First-principles data

Calculations on the Al–C complex (Al_{Zr}–C_{O}) in monoclinic ZrO2 (minimum-energy configuration at every charge state) with DD-r²SCAN (remark: not checked against measurements) yield a transition level above valence band (+3/+2) of 3.41 eV, a pressure coefficient of the transition level's height above the valence band (+3/+2) of -6 meV/GPa and a pressure coefficient of the transition level's depth below the conduction band (+3/+2) of 8 meV/GPa.
Calculations on an ordered monolayer of the carboxylic acid C7H6O2 (R-COOH → RCOO* + ½ H2, R = phenyl) on bare Cu(110) surface with r²SCAN+rVV10 on rev-vdW-DF2 geometries (remark: not checked against measurements; a thicker slab binds a little more weakly; a small difference, which magnifies errors) yield a reaction energy per added molecule (on going from 3.19 to 3.72 per nm², negative if favourable) of -1.4 eV and a reaction energy per added molecule (on going from 3.72 to 4.46 per nm², negative if favourable) of -2.1 eV.
With PBEsol on HSE06 geometries, we obtain for the Zr–Li complex (Zr_{Si}–Li_{i}) in quartz (SiO2) [P3_221] (spin-1/2 center with charge 0 and roughly C2 symmetry) a net spin on all the Li atoms of 0.01 electrons, a net spin on all the O atoms of 0.36 electrons, a net spin on all the Si atoms of 0.04 electrons and a net spin on all the Zr atoms of 0.59 electrons.
With HSE06 on r²SCAN geometries, we obtain for a Zn atom (bonded to 4 O; 3.36 Å from the defect) at an O vacancy (charge +2; the missing O was bonded to 1 In, 1 Ga and 1 Zn; nearest metals Zn at 1.9 Å, In at 2.2 Å, Zn at 2.5 Å, Ga at 3.1 Å and Zn at 3.4 Å) in a-InGaZnO4 (cooling rate 270 K/ps) (remark: such values missed their lab check; a learned potential made the glass; includes a lasting rearrangement of the glass) a quadrupole coupling C_Q of ⁶⁷Zn of 28.1 MHz.
Calculations on one triplet O2 molecule in amorphous Y2O3 (at one cell's bottleneck, in a ring of 4 Y and 4 O atoms, centred 1.74 Å from the nearest atom of the undisturbed glass, closest contact O to O 2.08 Å, at the transition state) with r²SCAN+rVV10 (remark: a learned potential made the glass; the search can miss sites where the gas takes an electron or reacts; for the intact gas, which may also react with the glass; the gas is partly an ion, which semilocal DFT favours; some of the gas's spin passes to the glass; the barrier is only a lower bound for its path) yield a Bader charge of the molecule of -0.76 e, a share of the free molecule's spin that stays on it of 0.57, a bond length in the molecule of 1.349 Å, a largest displacement of an atom of the glass of 0.45 Å and a strain energy of the glass of 0.97 eV.
Calculations on the reaction HfF4(g) + 3 SiH3N(CH3)2(g) → HfSi(s) + 3 CH3NCH2(g) + 2 SiF2(g) + 6 H2(g) with RPBE//rev-vdW-DF2 (remark: this method missed its lab check, putting depositions too far uphill) yield an electronic reaction energy of 6.67 eV, a reaction free energy with each gas at 1 bar (200 °C) of 1.66 eV, a reaction free energy with each gas at 1 bar (300 °C) of 0.78 eV and a reaction free energy with each gas at 1 bar (400 °C) of -0.11 eV.
With DD-PBE0 on HSE06 geometries, we obtain for the Al–F complex (Al_{Ti}–F_{O}) in rutile TiO2 [P4_2/mnm] (charge +1, spin 1/2, about C1 symmetry, nucleus: O with 3 Ti at 1.93 to 1.98 Å, 2.74 Å from the atom with the most spin, mean of 2 alike) an isotropic ¹⁷O hyperfine coupling a of -2.85 MHz, an axial ¹⁷O hyperfine coupling b (A∥ = a + 2b) of -4.13 MHz, a quadrupole coupling eQVzz/h of ¹⁷O of 1.37 MHz and a net spin on the atom (in its Voronoi cell) of 0.023 electrons.
With r²SCAN, we obtain for an O atom (neighbours In at 2.08 Å (which has 5 O), In at 2.12 Å (5 O), In at 2.12 Å (6 O); 2.32 Å from the defect) at an O vacancy (charge +2; the missing O was bonded to 3 In and 1 Ga; nearest metals In at 2.4 Å, In at 2.5 Å, In at 2.5 Å, Ga at 2.5 Å and Ga at 3.2 Å) in amorphous In-Ga-Zn oxide (In:Ga:Zn = 1:4:1) (remark: not checked against measurements; a learned potential made the glass; includes a lasting rearrangement of the glass; without the cell's charged background, about 0.2 eV higher per unit of positive charge; with the core hole its sign may differ) an initial-state O 1s binding-energy shift (relative to its element's mean in the defect-free film) of 0.24 eV and an initial-state O 1s binding-energy shift (relative to the same atom without the defect) of -0.51 eV.
With ωB97X-D3(BJ), we obtain for the homogeneous gas reaction in which RuF5 and GeH4 swap ligands to yield RuHF4 and GeH3F an activation entropy at 298 K and 1 bar (from separated reactants, quartet path) of -139.3 J/(mol K) and a zero-point contribution to the activation enthalpy (from separated reactants, quartet path) of 7.2 kJ/mol.
With HSE06, we obtain for the Li–Sc complex (Li_{Al}–Sc_{Al}) in aluminum nitride (AlN) (charge 0, spin 1, about Cs symmetry, nucleus: N with 2 Al at 1.83 Å, 1 Li at 1.96 Å and 1 Sc at 2.02 Å, 3.17 Å from the atom with the most spin) a net p spin on the atom (in its PAW sphere) of 0.125 electrons.
Calculations on the C–vacancy complex (C_{Al}–Vac_{O}) in corundum (Al2O3) (total magnetic moment 0 μB for q = +1 and 1 μB for q = 0, metastable configuration at q = 0) with HISS + one-dimensional multiphonon theory with HSE06 coupling (remark: one charge is never the lowest (negative U); from an extrapolated curve; other routes probably dominate; depends on where the coupling is taken; such values missed their lab check badly, and real capture can be far faster) yield a direct multiphonon capture cross-section at 300 K (electron capture at charge +1) of 1.7e-20 cm².
Calculations on the In–Ni complex (In_{Si}–Ni_{i}) in Si (charge 0, spin 1/2, about Cs symmetry, nucleus: Si with 4 Si at 2.34 to 2.36 Å, 4.51 Å from the atom with the most spin, mean of 2 alike) with r²SCAN on HSE06 geometries yield a net spin on the atom (in its Voronoi cell) of 0.020 electrons.
With ωB97X-D3(BJ), we obtain for gaseous BMe3(OMe2)⁺ (doublet, cation of: (dimethyl ether)trimethylboron) a zero-point energy of 5.354 eV.
Calculations on a Ga atom (bonded to 4 O; 3.07 Å from the defect) at an O vacancy holding one H (charge +1; as H on metal; the missing O was bonded to 3 Ga; nearest metals Ga at 1.6 Å, Ga at 2.0 Å, Ga at 3.0 Å, Ga at 3.1 Å and Zn at 3.3 Å) in amorphous Ga-Zn oxide (Ga:Zn = 5:1) with r²SCAN (remark: not checked against measurements; a learned potential made the glass; includes a lasting rearrangement of the glass; without the cell's charged background, about 0.2 eV higher per unit of positive charge; with the core hole its sign may differ) yield an initial-state Ga 1s binding-energy shift (relative to its element's mean in the defect-free film) of -0.23 eV and an initial-state Ga 1s binding-energy shift (relative to the same atom without the defect) of 0.11 eV.
With r²SCAN ΔSCF on r²SCAN+rVV10 geometries, we obtain for an O atom (bonded to Mo, and to Ti of the surface) of intact adsorbed MoOCl4 on bare C54-phase TiSi2(001) (θ = 0.64 nm⁻²) (remark: not checked against measurements; the thin slab distorts; the surface is metastable, as it has a lower form; partly dissociated, with a bond stretched by over 18%; at best metastable, as a reacted form is lower) a core-level O 1s binding-energy shift (relative to O bonded to Mo in gaseous MoOCl4, after adding the adsorbate-free surface's work function) of -6.10 eV, an initial-state part of the O 1s shift (relative to O bonded to Mo in gaseous MoOCl4, after adding the adsorbate-free surface's work function) of -3.56 eV and a final-state (screening) part of the O 1s shift (relative to O bonded to Mo in gaseous MoOCl4, after adding the adsorbate-free surface's work function) of -2.54 eV.
With r²SCAN on HSE06 geometries, we obtain for the N–Ta complex (N_{O}–Ta_{Hf}) in hafnium zirconium oxide (HfZrO4) [Pc] (polar orthorhombic phase, Hf and Zr in alternate (001) planes, charge +1, spin 1/2, on the O site with 2 Hf and 1 Zr at a mean 2.11 Å, about C1 symmetry, nucleus: Hf with 6 O at 2.03 to 2.24 Å and 1 N at 2.25 Å, 2.25 Å from the atom with the most spin) (remark: hardly checked against measurements for such a metal; this charge is never the stable one; the isotropic part lacks core polarization) an isotropic ¹⁷⁷Hf hyperfine coupling a of -17.3 MHz and an axial ¹⁷⁷Hf hyperfine coupling b (A∥ = a + 2b) of -0.65 MHz.